| Compound | Space group | Case | Functional | Result | experiment |
|---|---|---|---|---|---|
| MgPdTeO6 | P42nm | (100) surface | DFT-r2SCAN | specific surface energy 1.5 J m-2 | - |
| Sn2Ti3O8 | Pbam | - | DFT-HSE06 | calculated Eg 2.6 eV | - |
| ZrHf2Sc2Ge3 | Cmcm | - | DFT-r2SCAN | mean formation energy of a set of vacancies 2.30 eV | - |
| GaFeSr3O6 | Cmmm | - | r²SCAN+U | calculated lowest direct bandgap 2.62 eV | - |
| Pd2NiTe2(001) | P21/m | spin-restricted | DFT-r2SCAN | specific surface energy 0.5 J m-2 | - |
| Zr3O3N2 | P-1 | - | DFT-r2SCAN | D_calc 5.11 g/cm3; E_hull (compound itself excluded from the hull) 28 meV/atom; E_coh per atom 7.27 eV per atom | - |
| Ti2NiCuBa4O12 | Cm | - | DFT-r2SCAN | formation energy -2.6 eV per atom | - |
| GaPdLa2 | P21/m | - | DFT-r2SCAN | D_calc 7.02 g/cm3; E_hull (compound itself excluded from the hull) 35 meV/atom; E_coh per atom 4.43 eV per atom; N(EF) 0.86 per eV per atom | - |
| Bi2O5(001) | C2/c | - | r²SCAN+rVV10 | specific surface energy 0.7 J m-2 | - |
| BN | P63/mmc | - | HSE06+D3 | formation energy -1.3 eV per atom | formation enthalpy = -254.4 kJ/mol (hexagonal, 298 K) |
| TlYTeSe | P63mc | - | r²SCAN+rVV10 | formation energy -1.4 eV per atom | - |
| ordered In0.5Ga0.5Te0.5Se0.5 | P-6m2 | - | r²SCAN+rVV10 | mean atomic volume 30 Å³/atom | - |